{"compound": "La3AlO6", "space_group": "R-3", "system": "at 9 GPa", "method": "GGA-PBEsol", "me* [mₑ]": 1.32}
{"compound": "triclinic C23H12F3NO6Se4", "space_group": "P-1", "system": "constrained to the C23H12F3NO6S4 lattice", "method": "HSE06+D3(BJ)", "remark": "doubtful", "me* [mₑ]": 5.60}
{"compound": "monoclinic TaNO", "space_group": "C2/m", "system": "+1.5% shear, axes [100] and [010]", "method": "r²SCAN", "remark": "doubtful", "me* [mₑ]": 1.19}
{"compound": "tetragonal LuAgS2", "space_group": "I41md", "method": "GGA-PBEsol", "me* [mₑ]": 0.24}
{"compound": "spinel magnesium orthogermanate", "system": "at p = 5 GPa", "method": "WC", "me* [mₑ]": 0.32}
{"compound": "triclinic C18H4I4N4S4", "space_group": "P-1", "method": "MS1", "remark": "doubtful", "me* [mₑ]": 1.89}
{"compound": "triclinic C10H24Cu2N4O8", "space_group": "P-1", "system": "at p = 0.5 GPa", "method": "rev-vdW-DF2+U", "remark": "not the ground state; doubtful", "me* [mₑ]": 4.98}
{"compound": "monoclinic C6H4N2Se", "space_group": "P21/c", "method": "r2SCAN+D3(BJ)", "remark": "doubtful", "me* [mₑ]": 2.66}
{"compound": "O1-nickel dioxide", "method": "r2SCAN+rVV10", "me* [mₑ]": 0.76}
{"compound": "monoclinic Cd4GeSiO8", "space_group": "P2/m", "system": "under biaxial strain of +1.6% in the (010) plane", "method": "GLLB-SC", "me* [mₑ]": 0.23}
{"compound": "hexagonal nitrogen (N)", "space_group": "P63/mmc", "system": "under biaxial strain of -2% in the (0001) plane", "method": "DFT-LDA", "me* [mₑ]": 1.46}
{"compound": "Se2S", "space_group": "P1", "system": "-3.6% biaxial strain in the (001) plane", "method": "TASK", "me* [mₑ]": 0.51}